Calculated properties

bare C54-TiSi2(001), surface Ti atom (bonded to 8 Si, and to F of the adsorbate; 0.1 Å above the adsorbate-free surface's top heavy atom; one of 4 alike) beside reacted MoF6 (split into F4Mo (on Si and Ti) and 2 × F (on Ti)), coverage 0.64 per nm² by r²SCAN on r²SCAN+rVV10 geometries (remark: the thin slab distorts; the surface is metastable, as it has a lower form; other products may be lower) => Bader atomic charge q(Ti) in the electronic ground state 1.42 e, final-state Bader charge of Ti, including the core-hole charge 1.02 e
bare TiN(100), surface Ti atom (bonded to 5 N, and to O of the adsorbate; 0.1 Å below the adsorbate-free surface's top heavy atom) beside intact adsorbed H2O, coverage 0.86 per nm² by r²SCAN on r²SCAN+rVV10 geometries => Bader atomic charge q(Ti) in the electronic ground state 1.86 e, final-state Bader charge of Ti, including the core-hole charge 1.49 e